First-principles data

Compound  Symmetry  Case  Theory  Remark  Result  observed
BaIPSr  R3m, #160  (112̄0)-oriented surface, 4.6 Å thick film  LDA  doubtful: it includes the strain energy of another functional's geometry  surface energy per unit area 0.6 J/m²  -
Zn2Zr4NiPdIn2  Amm2  -  WC  -  density of states within about 0.4 eV of the Fermi energy 0.651 states/eV per atom  -
Cd2SSe  P3m1  (11-20) surface, 8.4 Å film  GGA-PBEsol  -  VBM depth below vacuum 6.0 eV  -
O₈Si₃Ti  P3m1, #156  -  MS2  -  calculated band gap 4.7 eV  -
face-centered cubic gold  -  (1 1 1)-oriented surface, 12.0 Å thick film  LDA  doubtful: it includes the strain energy of another functional's geometry  surface energy per unit area 1.2 J/m²  Au (Fm-3m): mean surface energy 1.37 J/m² (in ultra high vacuum or helium)
rutile-type rhodium dioxide  -  (0 0 1)-oriented surface, 6.2 Å thick film  GGA-PBEsol  -  surface energy per unit area 2.1 J/m²  -
BrClNa₂  P4/mmm, #123  -  PBEsol+D3(BJ)  -  V/N 23 A^3/atom  -
Al₄S₂SeTe  -  point defect V_{Te}⁰ in a sheet, 32-atom supercell  LAK  doubtful  VBM depth below vacuum 5.6 eV  -
AlLa₂O₁₂Sc₃Y₂  P4̄, #81  -  PBE+rVV10L  doubtful  hole effective mass (harmonic mean over directions) 1.017 m_e  -
Si₄TaTi₂V  Pmm2, #25  point defect Pb_{V}, 1 in every 4 substituted  r²SCAN  -  density of states within about 0.4 eV of the Fermi energy 0.540 states/eV per atom  -
Ni2Si  Pnma  -  GGA-PBEsol  -  density of states within about 0.4 eV of the Fermi energy 0.426 states/eV per atom  -
BaSrO2  R-3m  (11-20) surface, 3.8 Å film  HSE06@PBE  -  CBM depth below vacuum 1.1 eV  -
Pb₃Se₂Te  Immm, #71  (0 0 1)-oriented surface, 19.8 Å thick film  LAK  doubtful: it includes the strain energy of another functional's geometry  surface energy per unit area 0.3 J/m²  -
GaBAsSb  R3m  -  LDA  -  V/N 20 A^3/atom  -
3R-MoS2  R3m  sheet, 3 layers  LDA  doubtful  CBM depth below vacuum 4.4 eV  MoS2 (P63/mmc): electron affinity 4 eV
Cu₂ZnSnSe₄ (CZTSe)  I4̄2m, #121  point defect Ni_{Cu}, 1 in every 8 substituted  GGA-PBE  -  cell length a 5.747 Å; cell length c 11.56 Å; ⟨d_NN⟩ (dopant site, 4-fold coordination) 2.352 Å; relative change in volume per atom -0.461 %  -
Ti (titanium)  Fm3̄m, #225  -  GGA-PBE  -  density of states within about 0.4 eV of the Fermi energy 1.624 states/eV per atom  -
MoN₂Nb  P6̄m2, #187  -  r²SCAN  -  density of states within about 0.4 eV of the Fermi energy 0.564 states/eV per atom  -
AuCu  P6̄m2, #187  (112̄0)-oriented surface, 4.3 Å thick film  GGA-PBE  -  average nearest-neighbor distance ⟨d_NN⟩ 2.572 Å; film thickness (nucleus to nucleus) 2.912 Å; shortest interatomic contact 2.418 Å  -
LaOI  P4/nmm  neutral H interstitial, 24-atom cell, from the pure elements  PBE+D3(BJ)  -  E_f 2.8 eV  -
GeO₄Ti  I4₁/a, #88  (0 0 1)-oriented surface, 10.2 Å thick film  LDA  doubtful: it includes the strain energy of another functional's geometry  surface energy per unit area 0.9 J/m²  -
WMoGeSi3  P4mm  -  GGA-PBEsol  -  cell length a 3.223 Å; cell length c 7.920 Å; calculated density 8.812 g/cm3; average nearest-neighbor distance ⟨d_NN⟩ 2.599 Å; shortest interatomic contact 2.582 Å  -
InSSbTe₂  R3m, #160  point defect As_{Te} (6-fold site), 1 in every 14 substituted  PBE+D3(BJ)  -  cell length a 4.201 Å; cell length c 27.15 Å; ⟨d_NN⟩ (dopant site, 6-fold coordination) 2.914 Å; relative change in volume per atom -1.416 %  -
CdNiSe₂  R3m, #160  (112̄0)-oriented surface, 4.1 Å thick film  GGA-PBE  -  density of states within about 0.2 eV of the Fermi energy 0.727 states/eV per atom; spin polarisation near the Fermi level 21.59 %; largest local magnetic moment (spin contribution) 0.447 μ_B  -
In2AlAs3  P3m1  neutral Al vacancy, 24-atom cell  r²SCAN  -  average nearest-neighbor outward relaxation at the defect site -0.108 Å; max. displacement of host atoms 0.426 Å  -
Al₄AsSb₃  P4̄3m, #215  -  r²SCAN  -  electron effective mass 0.18 m_e  -
Al₂SSe  P3̄m1, #164  nanosheet, 1 monolayer  HSE06@PBE  doubtful  VBM depth below vacuum 6.5 eV  -
B2 RuAl  Pm-3m  (110) surface, 4.2 Å film  r²SCAN  doubtful  density of states within about 0.2 eV of the Fermi energy 1.362 states/eV per atom  -
O₅PTa  P4/nmm, #129  -  GGA-PBEsol  -  cell length a 6.490 Å; cell length c 3.977 Å; calculated density 5.787 g/cm3; average nearest-neighbor distance ⟨d_NN⟩ 1.626 Å; shortest interatomic contact 1.543 Å  -
LiBiSeTe  Pmn21  -  LDA  doubtful: it includes the strain energy of another functional's geometry  ΔH_f -0.5 eV/atom  -
TlAlF₄ (thallium tetrafluoroaluminate)  I4/mcm, #140  point defect V_{F}⁰ (2-fold site), 24-atom supercell, referenced to the pure elements  SevenNet-0 (machine-learned potential)  -  E_f 5.1 eV  -
AlSc₂  -  (101̄0) thin film, thickness: approx. 13 Å  GGA-PBEsol  -  cell length a 4.849 Å; unit-cell parameter b 6.085 Å; average nearest-neighbor distance ⟨d_NN⟩ 2.848 Å; geometric thickness (center to center of the outermost atoms) 11.26 Å  -